Simulation summary

formula; space group; case; method; remark; result
In₅AlAs₃Sb₃; Amm2, #38; -; HSE06; doubtful: it includes the strain energy of another functional's geometry; energy of formation -0.01 eV per atom
ordered ScBiTe₀.₂₅Se₀.₇₅; I4mm, #107; -; r²SCAN+SOC; doubtful: it includes the strain energy of another functional's geometry; energy of formation -0.93 eV per atom
IrRhZnSi; F-43m; (110) surface, 6.3 Å film; PBEsol; doubtful; density of states within about 0.2 eV of the Fermi level 0.479 states/eV per atom
Zn2ZrF8; C2/m; (110) surface, 11.2 Å film; rSCAN; -; ionization potential 9.09 eV
ordered In₀.₅Ga₀.₅Bi; I4̄2d, #122; -; r2SCAN; -; "lattice constant a 6.564 Å; lattice constant c 13.05 Å; density 7.116 g/cm³; mean distance to the nearest neighbour 2.798 Å; shortest distance between two atoms 2.757 Å"
Mg2FeO4; Fddd; -; HSE06; -; "density of states within about 0.4 eV of the Fermi level 0.125 states/eV per atom; spin polarisation near the Fermi level 99.96 %; largest spin moment on one atom 3.491 μB"
TiGeO₄; Pmmm, #47; Cl_O defect (next to 1 Ge and 2 Ti), site fraction 1/24; TASK; -; "calculated widest gap near the Fermi level 1.871 eV; calculated gap between filled and empty levels 0.469 eV"
Nb₁₂Al₃Sn; Pmmm, #47; V_Nb× defect (site 3 of 5), 32-site supercell; optB88-vdW; -; density of states within about 0.4 eV of the Fermi level 1.148 states/eV per atom
Ir₂Pt; P3̄m1, #164; (0001) surface plane, 13.4 Å thick film; rev-vdW-DF2; -; work function 5.90 eV
In3GaAsSb3; R3m; Si substituting for In (next to 3 As and 1 Sb), 1 in 12; LDA; doubtful: it includes the strain energy of another functional's geometry; substitution energy 1.26 eV
ordered Al₁.₅Ga₂.₅C₃; Pm, #6; -; PBEsol; doubtful: it relaxed to a cell whose proportions differ from the given one's by over 8%; "reflectance at 589 nm 32.34 %; refractive index at 589 nm 3.632; extinction coefficient at 589 nm 0.132; refractive index at 193 nm 2.504; extinction coefficient at 193 nm 2.406"
MgZnAl; P31m, #157; Al_Zn× defect (next to 3 Al and 6 Mg), 27-site supercell; MN15-L; -; density of states within about 0.4 eV of the Fermi level 0.317 states/eV per atom
Hf₅Ga₂Sb; Fmmm, #69; V_Ga× defect, vs. pure elements, 32 atoms/cell; PBEsol; -; defect formation energy 2.85 eV
Nb₃S₄; P6₃/m, #176; Gd_Nb defect, site fraction 1/12; BEEF-vdW; doubtful: it includes the strain energy of another functional's geometry; substitution energy -1.04 eV
Hf₄CN₃; P4/mmm, #123; (110) surface plane, 9.1 Å thick film; PBEsol; -; work function 2.42 eV
RuAl12; Im-3; -; r²SCAN+rVV10; -; volume 15.9 Å³ per atom
Ag₄CuZn₅; P4/mmm, #123; -; vdW-DF3-opt2; -; calculated band gap 0.00 eV
PdNiCu; I4mm; (110) surface, 3.7 Å film; vdW-DF-cx; doubtful: it includes the strain energy of another functional's geometry; surface energy 2.37 J/m²
Hf₂CSn; R3̄m, #166; vanadium on the hafnium site, site fraction 1/14; HSE06; -; density of states within about 0.4 eV of the Fermi level 0.403 states/eV per atom
Ta₅Ru; Cmmm, #65; (010) surface plane, 13.7 Å thick film; r2SCAN; -; "mean distance to the nearest neighbour 2.745 Å; distance between the film's outermost nuclei 11.42 Å; shortest distance between two atoms 2.668 Å"
NbCoGe; P63mc; -; MACE-MPA-0 (machine-learned potential); -; lowest optical phonon at the zone centre (negative if imaginary) 130.0 cm⁻¹
CoNbGe₂; P4/nmm, #129; (100) surface plane, 9.2 Å thick film; r2SCAN; -; density of states within about 0.2 eV of the Fermi level 0.557 states/eV per atom
Fe₄Ir; -; (110) slab, approx. thickness: 9 Å, orientation: {310} (parent cubic basis), substitution: Ru for outermost Fe; HSE06; doubtful; work function 4.24 eV
wolframite-type FeVO4; P2/c; (001) surface, 4.8 Å film; HSE06; not the ground state; net moment 0.83 μB per atom